Within harmonic transition-state theory on optB88-vdW//rev-vdW-DF2, bromine loss from adsorbed SiBr3Cl (SiBr3Cl* → SiBr2Cl* + Br*) on the Mo/Si-terminated (110) slab of tetragonal MoSi2 (remark: the same calculation in rev-vdW-DF2 missed its lab check on barriers; the barrier may be too low, as DFT didn't follow the whole path) is found to have a 200 °C forward rate constant, log10(k/s⁻¹) of 10.0, a 300 °C forward rate constant, log10(k/s⁻¹) of 10.5, a 400 °C forward rate constant, log10(k/s⁻¹) of 10.8, a log10 of the reverse rate coefficient in s⁻¹ per surface site at 300 °C, for unit coverages of the reacting species of 5.2 and a log10 of the reaction probability per gas-surface collision at 300 °C of 0.0.
the reaction RhCp(CO)2* → Rh(cyclo[CCHCHCHCH])(CO)2* + H* on Rh(211) precovered with 11.2 H per nm² (1.78 nm² cell) was studied in harmonic transition-state theory on rev-vdW-DF2 (remark: this method missed its lab check on clean surfaces' barriers; an adsorbate's ring lies on the surface, and has nearly left its metal; the barrier may be too low, as DFT didn't follow the whole path; DFT didn't follow the whole path; the saddle is mainly another motion than the bond's breaking; may be too fast, as any rise to the separated fragments isn't counted), where its 200 °C forward rate constant, log10(k/s⁻¹) equals 6.1, its 300 °C forward rate constant, log10(k/s⁻¹) equals 7.4 and its 400 °C forward rate constant, log10(k/s⁻¹) equals 8.3.
Within harmonic transition-state theory on optB88-vdW//rev-vdW-DF2, the reaction Mo((CH3)3CN)2(N(CH3)2)2* → Mo(CH3C(CH2)(CH3)N)((CH3)3CN)(N(CH3)2)2* + H* on Mo(321) precovered with 3.0 N(CH3)2 per nm² (1.67 nm² cell) (remark: the same calculation in rev-vdW-DF2 missed its lab check on clean surfaces' barriers; the program warned about an electronic state; an adsorbed state may be short-lived; may be too fast, as any rise to the separated fragments isn't counted) is found to have a 200 °C forward rate constant, log10(k/s⁻¹) of -0.6, a 300 °C forward rate constant, log10(k/s⁻¹) of 0.5 and a 400 °C forward rate constant, log10(k/s⁻¹) of 1.2.
Within harmonic transition-state theory on rev-vdW-DF2, the reaction OCHCH2CO* → CHCH2CO* + O* on Ir(100) (remark: this method missed its lab check on barriers) is found to have a 200 °C forward rate constant, log10(k/s⁻¹) of 6.6, a 300 °C forward rate constant, log10(k/s⁻¹) of 7.7, a 400 °C forward rate constant, log10(k/s⁻¹) of 8.5 and a log10 of the reverse rate coefficient in s⁻¹ per surface site at 300 °C, for unit coverages of the reacting species of 5.0.
the reaction AlH(Cp)* → Al(Cp)* + H* on Al-terminated D023-ZrAl3(110) was studied in harmonic transition-state theory on RPBE//rev-vdW-DF2, where its 200 °C forward rate constant, log10(k/s⁻¹) equals 12.1, its 300 °C forward rate constant, log10(k/s⁻¹) equals 12.3, its 400 °C forward rate constant, log10(k/s⁻¹) equals 12.4 and its log10 of the reverse rate coefficient in s⁻¹ per surface site at 300 °C, for unit coverages of the reacting species equals 11.3.
Within harmonic transition-state theory on optB88-vdW//rev-vdW-DF2, SiH3Cl* ⟶ SiH3* + Cl* on a 9.5 nm⁻² Cl-precovered, Si-terminated NiSi2(111) surface (1.15 nm² cell) (remark: the same calculation in rev-vdW-DF2 missed its lab check on clean surfaces' barriers; the surface itself rearranges; the layer rearranges into a higher form than its reference, and a lower one may exist) is found to have a 200 °C forward rate constant, log10(k/s⁻¹) of -21.2, a 300 °C forward rate constant, log10(k/s⁻¹) of -15.6, a 400 °C forward rate constant, log10(k/s⁻¹) of -11.7, a log10 of the reverse rate coefficient in s⁻¹ per surface site at 300 °C, for unit coverages of the reacting species of -2.5 and a decadic logarithm of the reactive sticking coefficient at 300 °C in the absence of blocking by the layer of -27.6.
Within harmonic transition-state theory on r²SCAN+rVV10//rev-vdW-DF2, the reaction Cu(acac)2* → Cu(CH3C(O)CHC(CH2)O)(acac)* + H* on Al-terminated θ-CuAl2(001) (acac: acetylacetonate) (remark: the same calculation in rev-vdW-DF2 missed its lab check on barriers; the surface itself rearranges; it probably has a faster way to split) is found to have a 200 °C forward rate constant, log10(k/s⁻¹) of 0.3, a 300 °C forward rate constant, log10(k/s⁻¹) of 2.6 and a 400 °C forward rate constant, log10(k/s⁻¹) of 4.2.
the elementary step NH3* → NH2* + H* on the Ru(0001) surface precovered by 1.9 Me-amd nm⁻² (1.59 nm² cell, Me-amd: N,N'-dimethylacetamidinate) was studied in harmonic transition-state theory on RPBE//rev-vdW-DF2, where its 200 °C forward rate constant, log10(k/s⁻¹) equals 1.0, its 300 °C forward rate constant, log10(k/s⁻¹) equals 2.9, its 400 °C forward rate constant, log10(k/s⁻¹) equals 4.3 and its log10 of the reverse rate coefficient in s⁻¹ per surface site at 300 °C, for unit coverages of the reacting species equals -0.9.
the reaction NiCp(NO)* → Ni(NO)* + (Cp)* on Al/Ni-terminated NiAl(110) precovered with 10.7 H per nm² (0.94 nm² cell) was studied in harmonic transition-state theory on r²SCAN+rVV10//rev-vdW-DF2 (remark: the same calculation in rev-vdW-DF2 missed its lab check on clean surfaces' barriers; the layer rearranges into a higher form than its reference, and a lower one may exist; the barrier may be too high, as the path starts above the reactants' lowest state; the saddle has no imaginary mode on a rigid slab; may be too fast, as any rise to the separated fragments isn't counted), where its 200 °C forward rate constant, log10(k/s⁻¹) equals -26.5, its 300 °C forward rate constant, log10(k/s⁻¹) equals -19.6 and its 400 °C forward rate constant, log10(k/s⁻¹) equals -14.7.
dissociation of adsorbed SiFI3 into SiI3* and F* on Si-terminated Mo5Si3(110) was studied in harmonic transition-state theory on RPBE//rev-vdW-DF2 (remark: the path may rise further; only an estimate, as no saddle converged; further bonds break past the saddle; the reactant is unbound in this method, so this means little), where its 200 °C forward rate constant, log10(k/s⁻¹) equals 11.7, its 300 °C forward rate constant, log10(k/s⁻¹) equals 11.8 and its 400 °C forward rate constant, log10(k/s⁻¹) equals 11.9.
the elementary step CHCHCHCHCCH* → CHCHCHCH* + CHC* on HfN(100) with mixed Hf/N termination was studied in harmonic transition-state theory on r²SCAN+rVV10//rev-vdW-DF2 (remark: the same calculation in rev-vdW-DF2 missed its lab check on barriers; a much lower path may exist), where its 200 °C forward rate constant, log10(k/s⁻¹) equals 0.4, its 300 °C forward rate constant, log10(k/s⁻¹) equals 2.6, its 400 °C forward rate constant, log10(k/s⁻¹) equals 4.2 and its log10 of the reverse rate coefficient in s⁻¹ per surface site at 300 °C, for unit coverages of the reacting species equals 5.9.
the reaction (EtCp)* → cyclo[C(CH2CH2)CHCHCHCH]* + H* on Al/Ru-terminated RuAl(110) was studied in harmonic transition-state theory on RPBE//rev-vdW-DF2, where its 200 °C forward rate constant, log10(k/s⁻¹) equals 6.4, its 300 °C forward rate constant, log10(k/s⁻¹) equals 7.5, its 400 °C forward rate constant, log10(k/s⁻¹) equals 8.3 and its log10 of the reverse rate coefficient in s⁻¹ per surface site at 300 °C, for unit coverages of the reacting species equals 7.0.
Within harmonic transition-state theory on r²SCAN+rVV10//rev-vdW-DF2, the surface reaction CH3N* → CH3* + N* over η2-CuAl(001) (Al/Cu termination, b < c < a setting) (remark: the same calculation in rev-vdW-DF2 missed its lab check on barriers) is found to have a 200 °C forward rate constant, log10(k/s⁻¹) of -4.7, a 300 °C forward rate constant, log10(k/s⁻¹) of -1.4, a 400 °C forward rate constant, log10(k/s⁻¹) of 1.0 and a log10 of the reverse rate coefficient in s⁻¹ per surface site at 300 °C, for unit coverages of the reacting species of -6.1.
Co(CO)3(NO)(ads) → Co(CO)2(NO)(ads) + CO(ads) on the Si-terminated (111) surface of CoSi2 at a N(CH3)2 precoverage of 2.7 nm⁻² (1.12 nm² cell) was studied in harmonic transition-state theory on rev-vdW-DF2 (remark: this method missed its lab check on clean surfaces' barriers; DFT didn't follow the whole path; may be too fast, as any rise to the separated fragments isn't counted), where its 200 °C forward rate constant, log10(k/s⁻¹) equals 5.6, its 300 °C forward rate constant, log10(k/s⁻¹) equals 6.5 and its 400 °C forward rate constant, log10(k/s⁻¹) equals 7.1.
Within harmonic transition-state theory on RPBE//rev-vdW-DF2, CH2C(CH2)N(ads) → CH2C(CH)N(ads) + H(ads) on NiSi(010) (Ni/Si termination, b < a < c) (remark: the surface itself rearranges) is found to have a 200 °C forward rate constant, log10(k/s⁻¹) of 0.4, a 300 °C forward rate constant, log10(k/s⁻¹) of 2.6, a 400 °C forward rate constant, log10(k/s⁻¹) of 4.2 and a log10 of the reverse rate coefficient in s⁻¹ per surface site at 300 °C, for unit coverages of the reacting species of 7.4.
Within harmonic transition-state theory on optB88-vdW//rev-vdW-DF2, SiH3I(ads) → SiH2I(ads) + H(ads) on HfSi(210) (Si termination, b < c < a setting) (remark: the same calculation in rev-vdW-DF2 missed its lab check on barriers; the barrier may be far too high, as the path may not begin at the reactant's lowest pose; it probably has a faster way to split) is found to have a 200 °C forward rate constant, log10(k/s⁻¹) of 9.0, a 300 °C forward rate constant, log10(k/s⁻¹) of 9.7, a 400 °C forward rate constant, log10(k/s⁻¹) of 10.3, a log10 of the reverse rate coefficient in s⁻¹ per surface site at 300 °C, for unit coverages of the reacting species of 9.5 and a log10 of the reaction probability per gas-surface collision at 300 °C of 0.0.
the reaction ZrCp2Cl2* → Zr(cyclo[CCHCHCHCH])CpCl2* + H* on Si-terminated ZrSi2(021) (axes c < a < b) was studied in harmonic transition-state theory on optB88-vdW//rev-vdW-DF2 (remark: the same calculation in rev-vdW-DF2 missed its lab check on barriers; the barrier may be far too high, as the path may not begin at the reactant's lowest pose), where its 200 °C forward rate constant, log10(k/s⁻¹) equals 1.4, its 300 °C forward rate constant, log10(k/s⁻¹) equals 3.3, its 400 °C forward rate constant, log10(k/s⁻¹) equals 4.7, its log10 of the reverse rate coefficient in s⁻¹ per surface site at 300 °C, for unit coverages of the reacting species equals -4.9 and its log10 of the reaction probability per gas-surface collision at 300 °C equals -4.7.
the surface reaction CH3CH2OH(ads) + F(ads) → CH3CH2O(ads) + HF(ads) on Pt(111) was studied in harmonic transition-state theory on optB88-vdW//rev-vdW-DF2 (remark: the same calculation in rev-vdW-DF2 missed its lab check on barriers; a lower minimum lies just before the saddle), where its log10 of the forward reaction rate per site in s⁻¹ at unit coverages and 200 °C equals 13.0, its log10 of the forward reaction rate per site in s⁻¹ at unit coverages and 300 °C equals 13.1 and its log10 of the forward reaction rate per site in s⁻¹ at unit coverages and 400 °C equals 13.1.
Within harmonic transition-state theory on RPBE//rev-vdW-DF2, the reaction Al(CH3)3* → Al(CH3)2* + CH3* on Al/Sc-terminated Al3Sc(111) precovered with 2.5 Me-amd per nm² (2.03 nm² cell, Me-amd: N,N'-dimethylacetamidinate) (remark: the layer rearranges into a higher form than its reference, and a lower one may exist; the barrier may be too high, as the path starts above the reactants' lowest state; the surface itself rearranges; the reactant is unbound in this method, so this means little) is found to have a 200 °C forward rate constant, log10(k/s⁻¹) of 3.9, a 300 °C forward rate constant, log10(k/s⁻¹) of 5.5 and a 400 °C forward rate constant, log10(k/s⁻¹) of 6.6.
the reaction Ti(N(CH3)2)2Cl2* → Ti(N(CH3)2)Cl2* + N(CH3)2* on Al-terminated γ-TiAl(110) precovered with 7.3 Cl per nm² (1.37 nm² cell) was studied in harmonic transition-state theory on r²SCAN+rVV10//rev-vdW-DF2 (remark: the same calculation in rev-vdW-DF2 missed its lab check on clean surfaces' barriers; the surface itself rearranges; the layer rearranges into a lower form than its reference; the layer has a lower arrangement that the search missed; counts from the reactant's rearranged layer; the top may be too high, as its layer is in a higher form than the reactant's; the search may have missed a lower arrangement of the layer; may include a further rebuilding of the surface; the layer is metastable; the slab's lower magnetic state isn't used; may be too fast, as any rise to the separated fragments isn't counted), where its 200 °C forward rate constant, log10(k/s⁻¹) equals 0.4, its 300 °C forward rate constant, log10(k/s⁻¹) equals 1.9 and its 400 °C forward rate constant, log10(k/s⁻¹) equals 3.0.
Within harmonic transition-state theory on optB88-vdW//rev-vdW-DF2, the reaction SiH2Cl2* → SiHCl2* + H* on Si-terminated IrSi(011) (axes b < a < c) precovered with 7.6 Si per nm² (1.57 nm² cell) (remark: the same calculation in rev-vdW-DF2 missed its lab check on clean surfaces' barriers) is found to have a 200 °C forward rate constant, log10(k/s⁻¹) of 9.8, a 300 °C forward rate constant, log10(k/s⁻¹) of 10.2, a 400 °C forward rate constant, log10(k/s⁻¹) of 10.4 and a log10 of the reaction probability per gas-surface collision at 300 °C of -1.5.